DFT results

Compound & Space group & Theory & Result \\
\hline
Mg$_2$BaP$_2$ & P$\bar{3}$m1 & DFT-LDA & heat of formation -0.98 eV per atom \\
NiMg$_2$Sr$_2$F$_{10}$ & C2/m & PBE+U & a 18.25 Å; cell parameter along the b axis 5.914 Å; lattice parameter c 7.601 Å; conventional unit-cell parameter β 111.0 degrees \\